DFT results

[r2SCAN] InGaZnO4 in the amorphous state, In atom (bonded to 6 O; 3.37 Å from the defect) at an O vacancy holding two H (charge +2; as one H on metal and a hydroxyl; the missing O was bonded to 3 In and 1 Zn; nearest metals In at 1.8 Å, Zn at 2.0 Å, In at 2.4 Å, In at 2.6 Å and Ga at 3.5 Å) (remark: not checked against measurements; a learned potential made the glass; includes a lasting rearrangement of the glass; without the cell's charged background, about 0.2 eV higher per unit of positive charge; with the core hole its sign may differ): initial-state In 1s core-level shift (CLS) from the mean In binding energy in the defect-free film = -0.41 eV, In 1s BE shift (initial state only, same atom, defective minus pristine) = 0.10 eV
[r2SCAN] In2O3 in the amorphous state, In atom (bonded to 6 O; 3.24 Å from the defect) at interstitial H (charge -1; as a hydroxyl; nearest metals In at 2.7 Å, In at 2.8 Å, In at 2.9 Å, In at 3.0 Å and In at 3.1 Å) (remark: not checked against measurements; a learned potential made the glass; it may ionize in a larger cell; metals trap two of the electrons, and in HSE06 such forms are almost never as stable as charge +1; without the cell's charged background, about 0.2 eV higher per unit of positive charge; with the core hole its sign may differ): initial-state In 1s core-level shift (CLS) from the mean In binding energy in the defect-free film = -0.22 eV, In 1s BE shift (initial state only, same atom, defective minus pristine) = 0.06 eV
[r2SCAN] a-In–Ga–Zn–O with cation ratio In:Ga:Zn = 4:1:1, In atom (bonded to 5 O; 3.63 Å from the defect) at an O vacancy (charge 0; the missing O was bonded to 4 In; nearest metals In at 1.7 Å, In at 1.9 Å, In at 2.4 Å, In at 2.7 Å and In at 3.5 Å) (remark: not checked against measurements; a learned potential made the glass; with the core hole its sign may differ): initial-state In 1s core-level shift (CLS) from the mean In binding energy in the defect-free film = 0.51 eV, In 1s BE shift (initial state only, same atom, defective minus pristine) = 0.13 eV
[r2SCAN] a-In–Ga–Zn–O with cation ratio In:Ga:Zn = 1:3:6, In atom (bonded to 6 O; to 5 O without the defect; 3.90 Å from the defect) at an O vacancy holding one H (charge +1; as H on metal; the missing O was bonded to 1 Ga and 3 Zn; nearest metals Zn at 1.7 Å, Zn at 1.9 Å, Zn at 2.2 Å, Ga at 2.9 Å and Zn at 2.9 Å) (remark: not checked against measurements; a learned potential made the glass; without the cell's charged background, about 0.2 eV higher per unit of positive charge; with the core hole its sign may differ): initial-state In 1s core-level shift (CLS) from the mean In binding energy in the defect-free film = -0.41 eV, In 1s BE shift (initial state only, same atom, defective minus pristine) = -0.11 eV
[r2SCAN] a-In–Ga–Zn–O with cation ratio In:Ga:Zn = 3:1:1, In atom (bonded to 5 O; 3.87 Å from the defect) at an O vacancy (charge +2; the missing O was bonded to 2 In and 2 Zn; nearest metals In at 2.0 Å, Zn at 2.3 Å, Zn at 2.3 Å, In at 3.0 Å and Zn at 3.4 Å) (remark: not checked against measurements; a learned potential made the glass; includes a lasting rearrangement of the glass; without the cell's charged background, about 0.2 eV higher per unit of positive charge; with the core hole its sign may differ): initial-state In 1s core-level shift (CLS) from the mean In binding energy in the defect-free film = 0.43 eV, In 1s BE shift (initial state only, same atom, defective minus pristine) = 0.17 eV
[r2SCAN] a-In–Ga–Zn–O with cation ratio In:Ga:Zn = 3:1:2, In atom (bonded to 5 O; 2.76 Å from the defect) at interstitial H (charge -1; as a hydroxyl; nearest metals Zn at 2.3 Å, Zn at 2.5 Å, In at 2.8 Å, In at 2.8 Å and Zn at 2.9 Å) (remark: not checked against measurements; a learned potential made the glass; it may ionize in a larger cell; metals trap two of the electrons, and in HSE06 such forms are almost never as stable as charge +1; without the cell's charged background, about 0.2 eV higher per unit of positive charge; with the core hole its sign may differ): initial-state In 1s core-level shift (CLS) from the mean In binding energy in the defect-free film = 0.46 eV, In 1s BE shift (initial state only, same atom, defective minus pristine) = 0.13 eV
[r2SCAN] a-In–Ga–Zn–O with cation ratio In:Ga:Zn = 2:1:2, In atom (bonded to 5 O; 3.93 Å from the defect) at an O vacancy (charge +2; the missing O was bonded to 1 Ga and 3 Zn; nearest metals Ga at 1.8 Å, Zn at 2.0 Å, Zn at 2.2 Å, Zn at 2.7 Å and In at 3.6 Å) (remark: not checked against measurements; a learned potential made the glass; without the cell's charged background, about 0.2 eV higher per unit of positive charge; with the core hole its sign may differ): initial-state In 1s core-level shift (CLS) from the mean In binding energy in the defect-free film = -0.11 eV, In 1s BE shift (initial state only, same atom, defective minus pristine) = -0.15 eV
[r2SCAN] amorphous indium-gallium oxide (2:1 In:Ga), In atom (bonded to 5 O; 3.15 Å from the defect) at an O vacancy holding two H (charge +2; as one H on metal and a hydroxyl; the missing O was bonded to 3 In and 1 Ga; nearest metals In at 2.1 Å, Ga at 2.1 Å, In at 2.4 Å, In at 2.6 Å and In at 3.3 Å) (remark: not checked against measurements; a learned potential made the glass; without the cell's charged background, about 0.2 eV higher per unit of positive charge; with the core hole its sign may differ): initial-state In 1s core-level shift (CLS) from the mean In binding energy in the defect-free film = -0.06 eV, In 1s BE shift (initial state only, same atom, defective minus pristine) = 0.07 eV